With DFT-r2SCAN, we obtain for an O atom (bonded to 3 In; 3.78 Å from the defect) at an O vacancy holding two H (charge +2; as one H on metal and a hydroxyl; the missing O was bonded to 3 In and 1 Zn; nearest metals In at 2.1 Å, In at 2.3 Å, Zn at 2.3 Å, In at 2.6 Å and Ga at 3.3 Å) in amorphous In-Ga-Zn-O (In:Ga:Zn = 4:1:1) (remark: such values missed their lab check; a learned potential made the glass) a ¹⁷O quadrupolar coupling constant C_Q of 5.85 MHz and a quadrupolar asymmetry of 0.28.

With LAK on r²SCAN geometries, we obtain for an O atom (bonded to 3 Ga; 2.70 Å from the defect) at an O vacancy (charge 0; the missing O was bonded to 2 Ga and 1 Zn; nearest metals Ga at 1.5 Å, Ga at 1.5 Å, Zn at 2.1 Å, Zn at 3.0 Å and Zn at 3.4 Å) in Ga-Zn-O in the amorphous phase (Ga:Zn at. ratio 1:5) (remark: such values missed their lab check; a learned potential made the glass) a ¹⁷O quadrupolar coupling constant C_Q of 5.71 MHz.

With DFT-r2SCAN, we obtain for an O atom (bonded to 1 In and 3 Zn at 1.91 to 2.32 Å) in amorphous In-Ga-Zn-O (In:Ga:Zn = 2:1:2) (defect-free, melt-quenched sample 7) (remark: such values missed their lab check; a learned potential made the glass) a ¹⁷O quadrupolar coupling constant C_Q of 1.02 MHz and a quadrupolar asymmetry of 0.19.

Calculations on an O atom (bonded to 1 In and 3 Zn; 3.89 Å from the defect) at an O vacancy (charge 0; the missing O was bonded to 1 In, 1 Ga and 1 Zn; nearest metals Ga at 1.7 Å, Zn at 1.7 Å, In at 2.2 Å, In at 3.0 Å and Zn at 3.3 Å) in amorphous In-Ga-Zn-O (In:Ga:Zn = 2:1:3) with LAK on r²SCAN geometries (remark: such values missed their lab check; a learned potential made the glass) yield a ¹⁷O quadrupolar coupling constant C_Q of -2.68 MHz.

With HSE06 on r²SCAN geometries, we obtain for an O atom (bonded to 1 In, 1 Ga and 1 Zn; 3.56 Å from the defect) at two interstitial H from a split H2 (charge 0; as one H on metal and a hydroxyl; the metals nearest to either H are Zn at 1.6 Å, Zn at 2.5 Å, In at 2.6 Å, In at 2.6 Å and In at 2.8 Å) in amorphous In-Ga-Zn-O (In:Ga:Zn = 1:1:2) (remark: such values missed their lab check; a learned potential made the glass) a ¹⁷O quadrupolar coupling constant C_Q of 5.50 MHz.

Calculations on an O atom (bonded to 2 Ga and 2 Zn; 2.93 Å from the defect) at interstitial H (charge -1; as H on metal; nearest metals Zn at 1.8 Å, In at 1.8 Å, In at 2.7 Å, Zn at 3.3 Å and Zn at 3.3 Å) in amorphous In-Ga-Zn oxide (In:Ga:Zn = 3:2:1) with LAK on r²SCAN geometries (remark: such values missed their lab check; a learned potential made the glass; usually not the lowest form at this charge) yield a ¹⁷O quadrupolar coupling constant C_Q of 3.85 MHz.

Calculations on an O atom (bonded to 4 In; 3.43 Å from the defect) at an O vacancy holding one H (charge +1; as H on metal; the missing O was bonded to 3 In; nearest metals In at 1.9 Å, In at 2.0 Å, In at 2.1 Å, In at 3.6 Å and In at 3.7 Å) in amorphous In-Zn oxide (In:Zn = 5:1) with HSE06 on r²SCAN geometries (remark: such values missed their lab check; a learned potential made the glass) yield a ¹⁷O quadrupolar coupling constant C_Q of -1.62 MHz.

With DFT-r2SCAN, we obtain for an O atom (bonded to 4 In at 2.15 to 2.43 Å) in In-Ga-O in the amorphous phase (In:Ga at. ratio 3:1) (defect-free, melt-quenched sample 5) (remark: such values missed their lab check; a learned potential made the glass) a ¹⁷O quadrupolar coupling constant C_Q of -3.15 MHz and a quadrupolar asymmetry of 0.87.

With HSE06 on r²SCAN geometries, we obtain for an O atom (bonded to 3 In and 1 Zn; 3.45 Å from the defect) at an O vacancy (charge 0; the missing O was bonded to 3 In and 1 Zn; nearest metals Zn at 1.5 Å, In at 2.1 Å, In at 2.1 Å, In at 2.6 Å and In at 3.5 Å) in amorphous In-Ga-Zn oxide (In:Ga:Zn = 2:1:1) (remark: such values missed their lab check; a learned potential made the glass; it may ionize in a larger cell) a ¹⁷O quadrupolar coupling constant C_Q of 2.66 MHz.

Calculations on an O atom (bonded to 2 In and 1 Ga; 2.75 Å from the defect) at an O vacancy holding two H (charge 0; as two H on metals; the missing O was bonded to 2 In and 1 Ga; nearest metals Ga at 1.9 Å, Ga at 2.7 Å, In at 2.9 Å, Ga at 3.2 Å and In at 3.3 Å) in In-Ga-O in the amorphous phase (In:Ga at. ratio 1:2) with LAK on r²SCAN geometries (remark: such values missed their lab check; a learned potential made the glass) yield a ¹⁷O quadrupolar coupling constant C_Q of 5.40 MHz.

With LAK on r²SCAN geometries, we obtain for an O atom (bonded to 2 In and 1 Ga; 2.57 Å from the defect) at interstitial H (charge +1; as a hydroxyl; nearest metals Ga at 2.4 Å, In at 2.6 Å, Ga at 2.9 Å, In at 2.9 Å and In at 3.1 Å) in In-Ga-O in the amorphous phase (In:Ga at. ratio 2:1) (remark: such values missed their lab check; a learned potential made the glass) a ¹⁷O quadrupolar coupling constant C_Q of 4.03 MHz.

With DFT-r2SCAN, we obtain for an O atom (bonded to 2 Ga and 2 Zn at 1.88 to 2.12 Å) in Ga-Zn-O in the amorphous phase (Ga:Zn at. ratio 1:1) (defect-free, melt-quenched sample 6) (remark: such values missed their lab check; a learned potential made the glass) a ¹⁷O quadrupolar coupling constant C_Q of 2.97 MHz and a quadrupolar asymmetry of 0.50.

Calculations on an O atom (bonded to 1 In, 1 Ga and 2 Zn; 3.10 Å from the defect) at an O vacancy holding one H (charge -1; as H on metal; the missing O was bonded to 2 In, 1 Ga and 1 Zn; nearest metals In at 1.8 Å, Zn at 1.9 Å, Ga at 2.3 Å, In at 2.6 Å and Zn at 3.0 Å) in non-crystalline InGaZnO4 with DFT-r2SCAN (remark: such values missed their lab check; a learned potential made the glass; it may ionize in a larger cell; metals trap two of the electrons, and in HSE06 such forms are almost never as stable as charge +1; the sign means little, as η is near 1) yield a ¹⁷O quadrupolar coupling constant C_Q of -2.16 MHz and a quadrupolar asymmetry of 0.99.

With DFT-r2SCAN, we obtain for an O atom (bonded to 3 Ga; 2.87 Å from the defect) (the lower in coupling of 2 such) at an O vacancy holding one H (charge +1; as H on metal; the missing O was bonded to 3 Ga and 1 Zn; nearest metals Ga at 1.7 Å, Ga at 2.1 Å, Ga at 2.3 Å, Zn at 2.8 Å and Ga at 3.5 Å) in Ga-Zn-O in the amorphous phase (Ga:Zn at. ratio 5:1) (remark: such values missed their lab check; a learned potential made the glass) a ¹⁷O quadrupolar coupling constant C_Q of 5.51 MHz and a quadrupolar asymmetry of 0.26.

Calculations on an O atom (bonded to 4 Zn; 3.70 Å from the defect) at an O vacancy with one H 2.3 Å away (charge -1; as H on metal; the missing O was bonded to 1 In and 4 Zn; the metals nearest to the vacant site are Zn at 1.5 Å, Zn at 1.7 Å, Zn at 2.0 Å, Zn at 2.4 Å and In at 2.4 Å) in In-Zn-O in the amorphous phase (In:Zn at. ratio 1:5) with LAK on r²SCAN geometries (remark: such values missed their lab check; a learned potential made the glass; it may ionize in a larger cell; metals trap two of the electrons, and in HSE06 such forms are almost never as stable as charge +1; the sign means little, as η is near 1) yield a ¹⁷O quadrupolar coupling constant C_Q of 1.75 MHz.

Calculations on an O atom (neighbours In at 2.15 Å (which has 5 O), In at 2.16 Å (6 O), In at 2.25 Å (4 O), In at 2.34 Å (5 O); 2.33 Å from the defect) at an O vacancy (charge 0; the missing O was bonded to 4 In; nearest metals In at 1.7 Å, In at 2.2 Å, In at 2.3 Å, In at 2.6 Å and In at 3.8 Å) in non-crystalline In2O3 with HSE06 on r²SCAN geometries (remark: such values missed their lab check; a learned potential made the glass; it may ionize in a larger cell; includes a lasting rearrangement of the glass) yield a ¹⁷O quadrupolar coupling constant C_Q of -3.02 MHz and a quadrupolar asymmetry of 0.20.

Calculations on an O atom (bonded to 1 In and 2 Ga; 3.37 Å from the defect) at an O vacancy holding one H (charge +1; as H on metal; the missing O was bonded to 1 In and 2 Ga; nearest metals Ga at 1.8 Å, In at 2.2 Å, Ga at 2.5 Å, Ga at 3.4 Å and Ga at 3.8 Å) in amorphous In-Ga-Zn-O (In:Ga:Zn = 2:3:1) with LAK on r²SCAN geometries (remark: such values missed their lab check; a learned potential made the glass) yield a ¹⁷O quadrupolar coupling constant C_Q of 5.76 MHz.

With LAK on r²SCAN geometries, we obtain for an O atom (bonded to 1 In and 3 Zn; 2.49 Å from the defect) at an O vacancy with one H 3.0 Å away (charge -1; as H on metal; the missing O was bonded to 1 In and 3 Zn; the metals nearest to the vacant site are Zn at 1.4 Å, Zn at 1.5 Å, In at 2.1 Å, Zn at 2.5 Å and Zn at 3.2 Å) in In-Zn-O in the amorphous phase (In:Zn at. ratio 1:3) (remark: such values missed their lab check; a learned potential made the glass; it may ionize in a larger cell; metals trap two of the electrons, and in HSE06 such forms are almost never as stable as charge +1; the sign means little, as η is near 1) a ¹⁷O quadrupolar coupling constant C_Q of 1.17 MHz.

With HSE06 on r²SCAN geometries, we obtain for an O atom (bonded to 2 Ga at 1.77 to 1.81 Å) in In-Ga-O in the amorphous phase (In:Ga at. ratio 1:5) (defect-free, melt-quenched sample 6) (remark: such values missed their lab check; a learned potential made the glass) a ¹⁷O quadrupolar coupling constant C_Q of 5.22 MHz.

Calculations on an O atom (bonded to 2 In and 2 Zn; to 1 In and 3 Zn without the defect; 2.92 Å from the defect) at interstitial H (charge -1; as a hydroxyl; nearest metals In at 2.5 Å, In at 2.6 Å, Zn at 2.6 Å, Zn at 2.7 Å and Zn at 2.7 Å) in amorphous In-Ga-Zn oxide (In:Ga:Zn = 3:1:2) with HSE06 on r²SCAN geometries (remark: such values missed their lab check; a learned potential made the glass; metals trap two of the electrons, and in HSE06 such forms are almost never as stable as charge +1; includes a lasting rearrangement of the glass) yield a ¹⁷O quadrupolar coupling constant C_Q of -3.98 MHz.

Calculations on an O atom (bonded to 1 Ga and 3 Zn; 3.90 Å from the defect) at interstitial H (charge -1; as a hydroxyl; nearest metals Ga at 2.2 Å, Ga at 2.2 Å, Zn at 2.4 Å, Ga at 2.9 Å and Ga at 3.1 Å) in Ga-Zn-O in the amorphous phase (Ga:Zn at. ratio 2:1) with DFT-r2SCAN (remark: such values missed their lab check; a learned potential made the glass; metals trap two of the electrons) yield a ¹⁷O quadrupolar coupling constant C_Q of -1.54 MHz and a quadrupolar asymmetry of 0.36.

Calculations on an O atom (bonded to 1 In and 2 Ga at 1.86 to 2.08 Å) in In-Ga-O in the amorphous phase (In:Ga at. ratio 1:1) (defect-free, melt-quenched sample 8) with DFT-r2SCAN (remark: such values missed their lab check; a learned potential made the glass) yield a ¹⁷O quadrupolar coupling constant C_Q of 4.63 MHz and a quadrupolar asymmetry of 0.86.

With DFT-r2SCAN, we obtain for an O atom (bonded to 4 Zn; 2.89 Å from the defect) at an O vacancy holding two H (charge +2; as one H on metal and a hydroxyl; the missing O was bonded to 1 In, 1 Ga and 2 Zn; nearest metals Ga at 1.9 Å, Zn at 2.0 Å, In at 2.6 Å, Ga at 3.3 Å and Zn at 3.5 Å) in amorphous In-Ga-Zn-O (In:Ga:Zn = 1:1:4) (remark: such values missed their lab check; a learned potential made the glass; the structure isn't a minimum in HSE06) a ¹⁷O quadrupolar coupling constant C_Q of 3.46 MHz and a quadrupolar asymmetry of 0.51.

Calculations on an O atom (bonded to 3 In and 1 Zn; 2.79 Å from the defect) at interstitial H (charge -1; as a hydroxyl; nearest metals Zn at 2.4 Å, In at 2.5 Å, Zn at 2.8 Å, Zn at 2.8 Å and Zn at 2.9 Å) in In-Zn-O in the amorphous phase (In:Zn at. ratio 2:1) with HSE06 on r²SCAN geometries (remark: such values missed their lab check; a learned potential made the glass; it may ionize in a larger cell; metals trap two of the electrons, and in HSE06 such forms are almost never as stable as charge +1; includes a lasting rearrangement of the glass) yield a ¹⁷O quadrupolar coupling constant C_Q of 2.73 MHz.

Calculations on an O atom (bonded to 2 In and 1 Ga; 3.45 Å from the defect) at interstitial H (charge -1; as a hydroxyl; nearest metals Zn at 2.6 Å, In at 2.7 Å, Ga at 2.8 Å, Zn at 2.8 Å and In at 2.8 Å) in amorphous In-Ga-Zn-O (In:Ga:Zn = 5:1:6) with HSE06 on r²SCAN geometries (remark: such values missed their lab check; a learned potential made the glass; it may ionize in a larger cell; metals trap two of the electrons, and in HSE06 such forms are almost never as stable as charge +1) yield a ¹⁷O quadrupolar coupling constant C_Q of 6.82 MHz.

Calculations on an O atom (bonded to 2 In and 2 Zn; 2.04 Å from the defect) at an O vacancy (charge +2; the missing O was bonded to 2 In and 1 Ga; nearest metals In at 1.4 Å, In at 2.5 Å, Zn at 2.9 Å, Ga at 3.0 Å and Zn at 3.3 Å) in amorphous In-Ga-Zn oxide (In:Ga:Zn = 5:1:3) with HSE06 on r²SCAN geometries (remark: such values missed their lab check; a learned potential made the glass; includes a lasting rearrangement of the glass) yield a ¹⁷O quadrupolar coupling constant C_Q of -1.92 MHz.

Calculations on an O atom (bonded to 2 In and 1 Ga; 3.45 Å from the defect) at an O vacancy with two H 2.2 and 4.7 Å away (charge +2; as one H on metal and a hydroxyl; the missing O was bonded to 2 In, 1 Ga and 1 Zn; the metals nearest to the vacant site are Zn at 2.0 Å, Ga at 2.1 Å, In at 2.5 Å, In at 2.9 Å and Ga at 3.2 Å) in amorphous In-Ga-Zn-O (In:Ga:Zn = 1:2:1) with HSE06 on r²SCAN geometries (remark: such values missed their lab check; a learned potential made the glass) yield a ¹⁷O quadrupolar coupling constant C_Q of 5.15 MHz.

With LAK on r²SCAN geometries, we obtain for an O atom (bonded to 2 Ga and 1 Zn; to 2 Ga and 2 Zn without the defect; 3.77 Å from the defect) at interstitial H (charge -1; as H on metal; nearest metals Zn at 1.8 Å, In at 1.9 Å, Ga at 2.9 Å, Zn at 2.9 Å and In at 3.1 Å) in amorphous In-Ga-Zn oxide (In:Ga:Zn = 1:4:1) (remark: such values missed their lab check; a learned potential made the glass; usually not the lowest form at this charge) a ¹⁷O quadrupolar coupling constant C_Q of 4.81 MHz.